crystal & symmetry & theory & result \\
\hline
C$_{16}$H$_{14}$F$_2$N$_2$O$_2$ & P-1 & HSE06 hybrid DFT & theoretical minimum vertical gap between the valence and conduction bands 4.54 eV; theoretical fundamental gap including spin–orbit effects 4.52 eV \\
Cs$_3$HTe & Pm-3m & r2SCAN+rVV10 & distance to the convex hull 12 meV per atom; E$_{coh}$ per atom 2.33 eV atom⁻¹; mass density 4.45 g/cm3; energy of formation including the spin-orbit interaction -0.895 eV atom⁻¹ \\
Ba$_2$MnS$_3$F$_2$ & Pnma & r2SCAN meta-GGA & saturation magnetic polarisation J$_s$ 0.19 T \\
La3P2Se & Immm & r2SCAN+rVV10 & C$_{44}$ 31.8 GPa; C$_{55}$ 78.6 GPa; C$_{66}$ 32.0 GPa \\
CsAsIF$_3$ & C2/m & r2SCAN meta-GGA & number of electrons in occupied 5p states per Cs atom 6.0; normalized first moment of the occupied Cs 5p projected density of states about the VBM -7.40 eV; number of electrons in occupied 4s states per As atom 1.6; normalized first moment of the occupied As 4s projected density of states about the VBM -8.43 eV; number of electrons in occupied 4p states per As atom 1.5; normalized first moment of the occupied As 4p projected density of states about the VBM -5.45 eV \\
C$_{19}$H$_{13}$Br$_2$N$_3$O$_2$ & C2/c & r2SCAN+rVV10 & H–N nearest-neighbor distance 1.02 angstrom; C–H nearest-neighbor distance 1.08 angstrom; C–O nearest-neighbor distance 1.23 angstrom; C–N nearest-neighbor distance 1.33 angstrom; C–C nearest-neighbor distance 1.39 angstrom; C–Br nearest-neighbor distance 1.90 angstrom \\
(NH$_4$)$_4$(CO$_3$)(HCO$_3$)$_2$·H$_2$O & Fmm2 & r2SCAN+rVV10 & number of electrons in occupied 2p states per C atom 1.4; normalized first moment of the occupied C 2p projected density of states about the VBM -5.66 eV; number of electrons in occupied 1s states per H atom 0.4; normalized first moment of the occupied H 1s projected density of states about the VBM -7.32 eV; number of electrons in occupied 2p states per O atom 4.8; normalized first moment of the occupied O 2p projected density of states about the VBM -3.02 eV \\
PdSnBi & F-43m & r2SCAN+rVV10 & density of states at the Fermi level 0.63 per eV per atom \\